{"compound": "KAgBr2", "space_group": "P-3m1, no. 164", "system": "biaxially strained by -0.75% in the (0001) plane", "method": "HSE06@PBE", "theoretical energy band gap [eV]": 3.6}
{"compound": "SnHfO4", "space_group": "Cmmm", "system": "on the lattice of SnGeO4", "method": "GW (G0W0@PBE)", "theoretical energy band gap [eV]": 5.1}
{"compound": "NaGaP2S7", "space_group": "C2, no. 5", "method": "DFT-PBE", "theoretical energy band gap [eV]": 2.0}
{"compound": "CuIn2", "space_group": "Amm2, no. 38", "method": "DFT (LDA)", "theoretical energy band gap [eV]": 0.0}
{"compound": "Cd2ZnS2Se", "space_group": "P3m1, no. 156", "system": "uniaxially strained by +3.6% along [11-20], zero transverse strain", "method": "revPBE+D3", "theoretical energy band gap [eV]": 1.0}
{"compound": "In2B4Sb3P3", "space_group": "Amm2", "method": "DFT (LDA)", "theoretical energy band gap [eV]": 0.0}
{"compound": "CdHg2S3", "space_group": "Cm, no. 8", "method": "DFT-PBEsol", "theoretical energy band gap [eV]": 0.0}
{"compound": "KBiSn2O6", "space_group": "Amm2, no. 38", "method": "r²SCAN+rVV10", "theoretical energy band gap [eV]": 1.5}